clean W(110) surface, reaction H2 → H* + H*, supercell area of 1.13 nm²
functional: optB88-vdW//r2SCAN+rVV10
remark: not checked against measurements
reaction energy with the products still adsorbed, referenced to the separated reactants: -1.34 eV

gas-phase reaction O2 → 2 O
functional: ωB97M(2)//PBE0-D3(BJ)
remark: not checked against measurements
ΔH_298K of reaction: 502.3 kJ mol⁻¹

reaction AlCpI* → AlI* + (Cp)* on Al/Ir-terminated IrAl(110)
functional: harmonic transition-state theory on r2SCAN+rVV10//rev-vdW-DF2
remark: the same calculation in rev-vdW-DF2 missed its lab check on barriers; DFT didn't follow the whole path
log10(k<sub>1</sub>/s⁻¹), forward step, T = 200 °C: 3.3
log10(k<sub>1</sub>/s⁻¹), forward step, T = 300 °C: 5.3
log10(k<sub>1</sub>/s⁻¹), forward step, T = 400 °C: 6.7
300 °C reverse rate constant per site at unit coverages, log10(k/s⁻¹): 7.5

splitting of a free MoF<sub>2</sub>(OH) molecule into neutral MoF(OH) and F fragments
functional: PBE0-D3(BJ)//ωB97X-D3(BJ)
remark: not checked against measurements
bond dissociation energy at 0 K: 5.39 eV

AlCl₃ adsorbed on α-cristobalite SiO₂(101) with a mixed termination of 2.4 trimethylsiloxy and 2.4 OH nm⁻², not dissociated, surface concentration 0.61E14 cm-2
functional: HSE06-D3//r2SCAN+rVV10
remark: not checked against measurements; distant slab atoms move, so it may depend on the cell's size; one of several forms of this termination
E<sub>ads</sub> (vs. ½ Al<sub>2</sub>Cl<sub>6</sub>): -0.94 eV

complex of Al(C₂H₅)Cl₂ with Zn(C₂H₅)Cl formed when AlCl₃ and Zn(C₂H₅)₂ exchange ligands in the gas phase, calculated as a singlet
functional: ωB97X-D3(BJ)
d(Zn–Cl) for the bond formed by the reaction: 2.32 angstrom
Mayer bond order of the Zn–Cl bond formed in the reaction: 0.56

gas-phase reaction CH2CHC(O)CHCHCCH → CH2CHCO + CHCHCCH
functional: CCSD(T)//PBE0-D3(BJ)
remark: not checked against measurements
ΔH_298K of reaction: 406.4 kJ mol⁻¹

electron-impact cracking of PbOCl gas to PbO⁺ + Cl + 2e⁻
functional: CCSD(T)//ωB97X-D3(BJ)
remark: not checked against measurements
reaction threshold energy from thermochemistry at 0 K: 10.99 eV

a-SiCN:H with 39 at.% H (modeled as Si<sub>36</sub>N<sub>22</sub>C<sub>28</sub>H<sub>54</sub>), reaction Si-CH3 + H2S → Si-SH + CH4 of one molecule with one Si-CH3 bond, single typical site: bond length 1.87 Å, Si under attack with 1 H and 3 C neighbors, departing C with 3 H and 1 Si neighbors at 105°, 113° and 114° to the bond
functional: PBE0-D3(BJ) on r2SCAN+rVV10 geometries
remark: barely checked against measurements; the glass is a bond-switching model; probably about 0.2 eV too low, to judge by coupled cluster on molecules; the highest of 2 saddles
transition state energy E<sub>TS</sub> (referenced to the free gas and pristine glass): 1.97 eV
reaction barrier measured from the molecule's most stable state beside the bond: 2.35 eV

reaction SiHCH<sub>2</sub>CHCH<sub>2</sub>* → CH<sub>2</sub>CHCH<sub>2</sub>* + SiH* on Ni-terminated δ-Ni<sub>2</sub>Si(100) (axes b < a < c)
functional: harmonic transition-state theory on RPBE//rev-vdW-DF2
log10(k<sub>1</sub>/s⁻¹), forward step, T = 200 °C: 5.3
log10(k<sub>1</sub>/s⁻¹), forward step, T = 300 °C: 6.6
log10(k<sub>1</sub>/s⁻¹), forward step, T = 400 °C: 7.6
300 °C reverse rate constant per site at unit coverages, log10(k/s⁻¹): 5.7

an extra Y atom in amorphous TaN, relaxed from the largest voids, mean over sites
functional: PBEsol on r2SCAN geometries
remark: the same calculation in r2SCAN missed its lab check; a learned potential made the glass; single hops understate the barrier to diffusion
E<sub>m</sub> of the easiest single hop: 2.87 eV
formation energy of the saddle-point configuration of the lowest-barrier hop, with μ_Y = E(bulk Y): 1.35 eV

OSG network (SiCOH) of composition Si<sub>22</sub>C<sub>22</sub>O<sub>33</sub>H<sub>66</sub> with as many CH3 groups as silicon atoms, one HF molecule, site of lowest insertion energy in one supercell, nearest atom of the unperturbed glass 2.61 Å from its center, tightest contact H–O 1.70 Å, thermal motion neglected
functional: r2SCAN+rVV10
remark: the glass is a bond-switching model
net molecular charge (Bader): -0.05 e
molecular bond distance d<sub>mol</sub>: 0.954 angstrom
maximum host-atom displacement: 0.19 angstrom
strain energy stored in the glass: 0.06 eV

amorphous oxide of Ga and Zn in the atomic ratio 1:1, O atom (bonded to 4 Zn; 2.98 Å from the defect) at an O vacancy (charge +2; the missing O was bonded to 2 Ga and 1 Zn; nearest metals Ga at 1.9 Å, Ga at 2.0 Å, Zn at 2.2 Å, Zn at 3.1 Å and Ga at 3.2 Å)
functional: DFT (r2SCAN)
remark: such values missed their lab check; a learned potential made the glass
NQCC C_Q for ¹⁷O: -2.33 MHz
quadrupole asymmetry parameter η: 0.42

amorphous indium gallium zinc oxide with an atomic ratio of In:Ga:Zn = 1:1:2, In atom (neighbours O at 2.07, 2.09, 2.14, 2.19 and 2.24 Å; nearest metal In at 3.04 Å), quenched structure 3, no defects
functional: DFT (r2SCAN)
remark: not checked against measurements; a learned potential made the glass
In 1s XPS binding energy shift (initial-state approximation) referenced to the mean of all In sites in the defect-free film: 0.14 eV

transfer of the cyclic CCHCHCHCH ligand from adsorbed Mo(cyclo[CCHCHCHCH])(CH<sub>2</sub>CHCH<sub>2</sub>)(CO)<sub>2</sub> to the Mo(110) surface, giving Mo(CH<sub>2</sub>CHCH<sub>2</sub>)(CO)<sub>2</sub>* and cyclo[CCHCHCHCH]*
functional: rev-vdW-DF2
molybdenum-carbon distance in the activated complex (bond being broken): 2.35 angstrom
imaginary frequency of the transition state (magnitude, rigid slab): 52 1/cm
Q<sub>ads</sub>^TS (Bader, net): -2.72 e
ZPE correction to E<sub>a</sub>,fwd: -0.01 eV

H<sub>2</sub>O adsorbed on Si-terminated CoSi<sub>2</sub>(111) with 16.1 × 10¹⁴ atoms/cm² of predeposited Si, A = 1.12 nm²
functional: rev-vdW-DF2
remark: this method missed its lab check on clean surfaces
adsorption energy (negative values indicate binding): -0.17 eV